DFT results

Crystal & System & Theory & Remark & Result \\
\hline
freestanding ZrO$_2$ membrane with (110) faces and 4 cation layers, derived from the tetragonal P42/nmc polymorph & orientation given for a 3.6 × 3.6 × 5.2 Å bulk cell, each surface carrying 2 adsorbed H$_2$O per 26 Å² & PBEsol on r2SCAN+rVV10 geometries & not checked against measurements; sensitive to the arrangement of H & absolute vacuum-level difference between the two surfaces 0.01 eV \\
a free-standing (110) film of 6 cation layers cut from tetragonal (P42/nmc) Hf0.5Zr0.5O2 & indexed on a 3.6 × 3.6 × 5.2 Å cell, Hf and Zr in alternate planes, with 1 H2O taken up on each face per 26 Å² cell & r2SCAN+rVV10 & not checked against measurements; it may have no barrier to the lower form; sensitive to the arrangement of H; only metastable & absolute vacuum-level difference between the two surfaces 0.02 eV; ionisation potential shift relative to the clean slab (measured from the bulk valence band maximum, averaged over the two faces) -0.98 eV \\
freestanding HfO$_2$ membrane with (101) faces and 3 cation layers, derived from the tetragonal P42/nmc polymorph & orientation given for a 3.6 × 3.6 × 5.2 Å bulk cell, each surface carrying 4 adsorbed H$_2$O per 45 Å² & HSE06 on r2SCAN+rVV10 geometries & not checked against measurements; it may have no barrier to the lower form; sensitive to the arrangement of H; only metastable & absolute vacuum-level difference between the two surfaces 0.00 eV; ionisation potential shift relative to the clean slab (measured from the bulk valence band maximum, averaged over the two faces) -1.93 eV \\
free-standing TiO$_2$ in the rutile structure (P42/mnm, (100) slab, thickness = 6 cation layers) & 2 by 2 cell, each surface having taken up 5 H$_2$O for every 54 Å² & LDA on r2SCAN+rVV10 geometries & not checked against measurements; some molecules are loosely bound and turn easily; sensitive to the arrangement of H & absolute vacuum-level difference between the two surfaces 0.01 eV \\